hexagonal HfB2 / r²SCAN / softest optical mode frequency at q = 0 (negative if unstable): 447.5 1/cm
MgAg2SnS4 (I-42m) / PET-OMAD-S (machine-learned potential) / stiffness matrix element C44: 24.92 GPa / Poisson's ratio νH in the Hill approximation: 0.360 / longitudinal acoustic velocity (polycrystalline average): 4.293 km/s / polycrystalline transverse sound velocity: 2.008 km/s / θD from the mean sound velocity: 235.9 K